Calculated properties

Within PBEsol+D3(BJ), ordered CuIn₀.₅Ga₀.₅SeS (Fmm2) (remark: doubtful: it includes the strain energy of another functional's geometry) is found to have an energy of mixing from Cu2InGaS4 and Cu2InGaSe4 in the I-42m structure of 5.839 meV/atom.